Calculated properties

amorphous Si2N2O with 1.7 NH2, 3.4 OH and 3.4 NH per nm², etch step (*O)Si(OH)3 + H2O(g) → *OH + Si(OH)4(g) (H2O breaking the last Si-O back bond; once the site has reacted with 2 H2O), at the Si that starts bonded to O at 1.62, O at 1.62, O at 1.63 and O at 1.63 Å, whose 1.62 Å bond breaks, 1.18 nm² cell by r²SCAN+rVV10 (remark: one patch of a glass that a learned potential made; one site of one small amorphous model; the surface is metastable, as it has a lower form) -> calculated thin-slab energy gap before the reaction step, taking surface states into account 4.48 eV
bond scission in adsorbed HfNCl yielding HfCl* + N* on the Hf/N termination of HfN(100) by rev-vdW-DF2 -> TS Hf···N distance (bond cleavage) 3.74 Å, ν‡ (magnitude of the imaginary frequency, fixed slab) 44 cm⁻¹, q_ads(TS), net Bader charge -1.16 e, zero-point energy correction to the forward activation energy -0.02 eV
bare (111) surface of cubic bixbyite In2O3, etch step *InF2 + HF(g) → *InF2-F + H (on 1 O), where F is shared with In and In (HF splitting its H-F bond; once the site has reacted with 2 HF), 1.78 nm² supercell by rev-vdW-DF2//r²SCAN+rVV10 (remark: not checked against measurements; a lower path may exist) -> Ea (from the adsorbed state) 1.46 eV, barrier height relative to the separated reactants 0.42 eV, activation energy of the reverse reaction 0.45 eV
monoclinic ZrO2 (P21/c), Cl on O's site next to Hf on Zr's site, charge +1, on the O site with 3 Zr at 2.05 to 2.16 Å, atom: Cl with 1 Hf at 2.42 Å, 4 Zr at 2.43 to 3.30 Å and 9 O at 2.65 to 3.07 Å, part of the defect by r²SCAN ΔSCF (remark: such values missed their lab check, which had only other elements) -> ΔEB(Cl 2p) relative to Cl_O (q = +1) 0.04 eV, initial-state contribution to the Cl 2p core-level shift relative to substitutional Cl on the O site in charge state +1 0.02 eV, final-state component of the Cl 2p CLS (vs. Cl_O with q = +1) 0.02 eV
amorphous indium-gallium oxide (1:2 In:Ga), Ga atom (bonded to 4 O; 3.90 Å from the defect) at interstitial H (charge +1; as a hydroxyl; nearest metals Ga at 2.5 Å, Ga at 2.6 Å, Ga at 2.8 Å, Ga at 2.9 Å and In at 3.1 Å) by LAK on r²SCAN geometries (remark: such values missed their lab check; a learned potential made the glass; includes a lasting rearrangement of the glass) -> nuclear quadrupole coupling constant C_Q of ⁷¹Ga 18.7 MHz
monoclinic HfO2 (P21/c), Sc_Hf–V_O pair, charge +2, spin 1/2, on the O site with 3 Hf at a mean 2.08 Å, about C1 symmetry, nucleus: Hf with 7 O at 2.04 to 2.26 Å, 4.61 Å from the atom with the most spin by hybrid DFT (HSE06) (remark: the isotropic part lacks core polarization) -> ¹⁷⁷Hf principal hyperfine coupling constant (smallest in magnitude) 1.84 MHz, ¹⁷⁷Hf HFC principal value Aii (second largest in magnitude) 1.88 MHz, largest-magnitude principal value of the ¹⁷⁷Hf hyperfine tensor 5.46 MHz
cubic ZrN (Fm-3m), Mo randomly substituted for Zr, 2.9 defects per 100 lattice sites, i.e. 6% of the Zr sublattice by LDA on PBEsol geometries -> g(EF), electronic density of states per atom at the Fermi level 0.32 states/(eV atom)
reaction Ir(MeCp)(cod)* → Ir(cod)* + (MeCp)* on Ir(111) precovered with 3.7 NH per nm², 1.61 nm² cell, cod: 1,5-cyclooctadiene by rev-vdW-DF2 (remark: this method missed its lab check on clean surfaces' barriers; the layer has a lower arrangement that the search missed; the barrier may be too high, as the path starts above the reactants' lowest state; the search may have missed a lower arrangement of the layer; the saddle is mainly another motion than the bond's breaking) -> forward activation barrier from the adsorbed reactant 1.53 eV, transition-state energy referenced to the vapor-phase reactant 0.46 eV
HfZrO4 (Pc), Sc on Hf's site next to a vacancy of O, polar orthorhombic phase, Hf and Zr in alternate (001) planes, charge +1, on the O site with 2 Hf at 2.04 to 2.13 Å and 1 Zr at 2.17 Å, atom: Hf with 6 O at 2.00 to 2.23 Å, 2.4 Å from the defect by PBEsol ΔSCF on r²SCAN geometries (remark: such values missed their lab check, which had only other elements; the frozen core may make Hf's shifts 10 to 20% too large) -> Hf 4f core-level shift relative to the perfect crystal 0.11 eV
gaseous Cr(C2H4)(CO)4, name: tetracarbonyl(ethylene)chromium by B2GP-PLYP-D3(BJ)//ωB97X-D3(BJ) (remark: not checked against measurements; this method's vertical and adiabatic electronic energies are in an impossible order, so at least one is poor) -> vertical IP 8.62 eV
N substituting for O near the a-HfO2/a-InGa3Zn2O8 interface, interface 1, depth 1.1 Å into a-HfO2, 3 hafnium neighbors by hybrid DFT (HSE06) (remark: one site in one model) -> total spin magnetisation in charge state +2 1 Bohr magnetons, distance from the N atom to its nearest bonded neighbor, O, in the +2 charge state 1.348 Å, partial charge of the nitrogen atom from intrinsic atomic orbitals, charge state +2 -0.38 e, Hirshfeld spin on the main spin-bearing atom, N, q = +2 0.60 Bohr magnetons
4H-SiC (P63mc), Mg on Si's site next to interstitial O, in its lowest form at each charge by hybrid DFT (HSE06) (remark: not checked against measurements) -> variation in defect formation energy with Fermi level at the top of the valence band, charge state -2, isotropic volume change of -1.5% 379 meV, variation in defect formation energy with Fermi level at the top of the valence band, charge state -2, isotropic volume change of +1.5% -374 meV, formation energy at -2% (001) biaxial strain relative to the unstrained crystal, charge state -2, Fermi level at the valence band maximum 858 meV, formation energy at +2% (001) biaxial strain relative to the unstrained crystal, charge state -2, Fermi level at the valence band maximum -1194 meV, formation energy at -1% strain under [100] uniaxial stress relative to the unstrained crystal, charge state -2, energetically most favourable orientation, Fermi level at the valence band maximum 4 meV, formation energy at +1% strain under [100] uniaxial stress relative to the unstrained crystal, charge state -2, energetically most favourable orientation, Fermi level at the valence band maximum -366 meV
tetragonal Ti2CN (I41/amd), Nb_i migration, chemically ordered alloy by PBEsol on r²SCAN geometries (remark: not checked against measurements) -> migration energy along [010] 1.86 eV, activation energy for migration in three dimensions 2.47 eV, dissolution energy of Nb at the rate-limiting saddle point (reference: bulk niobium) 10.84 eV, energy cost of the true interstitial over the most stable form, where it replaces a host atom on its site 1.31 eV, diffusion barrier between interstitial sites, excluding paths that rest on a host atom's site 1.16 eV
neutral aqueous hydrolysis of Si(GeH3)(OH)2–GeH3 (a cluster mimicking SiGe) at the Si–Ge bond, +3 explicit H2O, pure H2O, associative by ωB97M-V/C-PCM//B3LYP-D4 (remark: this method missed its lab check; the change with temperature is unreliable; ωB97M-V's barriers for Ge and SiGe are far above those from measured etch rates) -> log10 of the reaction rate per bond in 1/s from the Eyring equation for pure water at 80 °C 0.1, log10 of the reaction rate per bond in 1/s from the Eyring equation for pure water at 160 °C 0.9
amorphous gallium-zinc oxide (1:1 Ga:Zn), Ga atom (bonded to 4 O; 3.38 Å from the defect) at interstitial H (charge -1; as H on metal; nearest metals Zn at 1.7 Å, Zn at 1.7 Å, Ga at 3.1 Å, Ga at 3.2 Å and Ga at 3.4 Å) by LAK on r²SCAN geometries (remark: such values missed their lab check; a learned potential made the glass; usually not the lowest form at this charge) -> nuclear quadrupole coupling constant C_Q of ⁷¹Ga 14.7 MHz
a perfect crystal of fcc Cu, pulled normal to (114) at 0 K with the lateral lattice held and no shear, in its smallest cell, which allows no slip, tension positive by DFT (PBEsol) -> σnn(ε = 18%) 22.1 GPa, σnn(ε = 21%) 23.4 GPa, σnn(ε = 24%) 24.3 GPa, σnn(ε = 27%) 24.7 GPa, σnn(ε = 30%) 24.9 GPa, σnn(ε = 33%) 24.9 GPa